We ran DFT (PBEsol) on tellurium (Pm-3m, no. 221) and found that its average DOS within approximately ±0.2 eV of the Fermi level is 0.547 states/eV per atom and its mean Fermi velocity ⟨vF⟩ is 16.11 10⁵ m/s.
We ran DFT-LDA on the (110) facet of MnAuAg (I4mm, no. 107) (4.7 Å slab) and found that its average DOS within approximately ±0.2 eV of the Fermi level is 0.544 states/eV per atom, its electron spin polarization in an energy window around EF is -42.03 % and its largest single-site spin moment (m_max) is 4.135 Bohr magnetons.
When the (110) facet of HfCu2 (I4/mmm, no. 139) (9.2 Å slab) is calculated with v2-sregTM, the average DOS within approximately ±0.2 eV of the Fermi level is 0.431 states/eV per atom.
When the (010) surface of Nb3B4 (Immm) (6.6 Å film) is calculated with HSE06 hybrid DFT, the average DOS within approximately ±0.2 eV of the Fermi level is 0.460 states/eV per atom.
We ran r2SCAN meta-GGA on the (100) surface of Ta4N5 (I4/m) (13.6 Å film) and found that its average DOS within approximately ±0.2 eV of the Fermi level is 0.273 states/eV per atom.
When a two-dimensional structure of MoVTe4 (Cm, no. 8) (2-layer-thick film) is calculated with HSE06+D3(BJ), the average DOS within approximately ±0.2 eV of the Fermi level is 0.339 states/eV per atom.
We ran DFT-LDA on the (10-10) surface of Ag5Cu4 (P31m) (16.5 Å film) and found that its average DOS within approximately ±0.2 eV of the Fermi level is 0.286 states/eV per atom.
We ran HISS on Ir4CuGa3 (I4/mmm) and found that its average DOS within approximately ±0.2 eV of the Fermi level is 0.190 states/eV per atom.
We ran HSEsol on the (010) surface of Hf2NbAl (Cmcm) (14.8 Å film) and found that its average DOS within approximately ±0.2 eV of the Fermi level is 0.856 states/eV per atom.
When a (101) film of Sc3CuAl2 (about 12 Å thick ({310} on the underlying cubic axes), with In for the outermost Al) is calculated with HSE06 hybrid DFT, the average DOS within approximately ±0.2 eV of the Fermi level is 0.372 states/eV per atom.
We ran LDA (VWN) on the (001) facet of InAu2SnBi (C2/m, no. 12) (8.1 Å slab) and found that its average DOS within approximately ±0.2 eV of the Fermi level is 0.391 states/eV per atom.
When the (0001) facet of Fe4CoAl2 (R-3m, no. 166) (11.5 Å slab) is calculated with DFT (PBEsol), the average DOS within approximately ±0.2 eV of the Fermi level is 0.764 states/eV per atom, the electron spin polarization in an energy window around EF is 5.13 % and the largest single-site spin moment (m_max) is 2.598 Bohr magnetons.
We ran WC on the (001) surface of Ba2CuO4 (I4/mmm) (6.4 Å film) and found that its average DOS within approximately ±0.2 eV of the Fermi level is 0.933 states/eV per atom.
We ran r2SCAN+SOC on the (101) facet of Pt4Pd5Ge4 (I4/m, no. 87) (11.1 Å slab) and found that its average DOS within approximately ±0.2 eV of the Fermi level is 0.394 states/eV per atom.
We ran DFT (PBEsol) on PdIn (P213) (remark: doubtful) and found that its average DOS within approximately ±0.2 eV of the Fermi level is 0.283 states/eV per atom.
We ran r2SCAN meta-GGA on the (100) facet of WTaAs3 (C2/m, no. 12) (22.1 Å slab) and found that its average DOS within approximately ±0.2 eV of the Fermi level is 0.430 states/eV per atom.
When a two-dimensional structure of Ta2CrSe6 (C2/m, no. 12) (2-layer-thick film) is calculated with HSE06 hybrid DFT, the average DOS within approximately ±0.2 eV of the Fermi level is 0.227 states/eV per atom, the electron spin polarization in an energy window around EF is -45.94 % and the largest single-site spin moment (m_max) is 3.029 Bohr magnetons.
We ran r2SCAN+D3(BJ) on the (110) facet of La8PtAu2 (C2/m, no. 12) (5.0 Å slab) and found that its average DOS within approximately ±0.2 eV of the Fermi level is 1.271 states/eV per atom.
When the (001) facet of MgLa2 (Cmcm, no. 63) (11.4 Å slab) is calculated with HSE06 hybrid DFT (remark: doubtful: the cells may differ in a second way, such as a distortion that only some of them made, so their differences needn't come from the stated change), the average DOS within approximately ±0.2 eV of the Fermi level is 0.867 states/eV per atom.
When the (110) facet of ordered Ta0.5Nb0.5W (P4/mmm, no. 123) (11.3 Å slab) is calculated with HSEsol+SOC, the average DOS within approximately ±0.2 eV of the Fermi level is 0.644 states/eV per atom.
We ran optPBE-vdW on ScNbB3 (Cmcm, no. 63) and found that its average DOS within approximately ±0.2 eV of the Fermi level is 0.299 states/eV per atom.
When the (11-20) facet of Ti3VAl2N2 (P3m1, no. 156) (4.4 Å slab) is calculated with r2SCAN+D3(BJ), the average DOS within approximately ±0.2 eV of the Fermi level is 0.528 states/eV per atom.
We ran DFT-LDA on the (010) surface of RbO2 (C2/c) (9.0 Å film) and found that its average DOS within approximately ±0.2 eV of the Fermi level is 1.667 states/eV per atom.
We ran HSE06+D3(BJ) on a two-dimensional structure of TaPtSe3Te (Cm, no. 8) (number of layers: 1) and found that its average DOS within approximately ±0.2 eV of the Fermi level is 0.514 states/eV per atom.